DFT results

Ba2AgSi (R3m) was studied in PET-OMAD-S (machine-learned potential), where its elastic constant C11 equals 50.18 GPa, its elastic constant C12 equals 6.74 GPa, its elastic constant C13 equals 0.43 GPa, its elastic constant C33 equals 0.50 GPa and its elastic constant C44 equals -0.28 GPa. Within PET-OMAD-S (machine-learned potential), Cu2CaGeTe4 (I-42m) is found to have an elastic constant C11 of 59.68 GPa, an elastic constant C12 of 49.35 GPa, an elastic constant C13 of 39.63 GPa, an elastic constant C33 of 39.56 GPa and an elastic constant C44 of -14.78 GPa. Within PET-OMAD-S+D3(BJ) (machine-learned potential), Ag3AuS2 (R32) is found to have an elastic constant C11 of 94.11 GPa, an elastic constant C12 of 82.01 GPa, an elastic constant C13 of 41.63 GPa, an elastic constant C33 of 83.65 GPa and an elastic constant C44 of -2.47 GPa. Within PET-MAD-S 1.6 (machine-learned potential), ordered Ge0.5Sn2.5C (R3m) is found to have an elastic constant C11 of 88.63 GPa, an elastic constant C12 of 45.01 GPa, an elastic constant C13 of 44.68 GPa, an elastic constant C33 of 108.5 GPa and an elastic constant C44 of -9.28 GPa.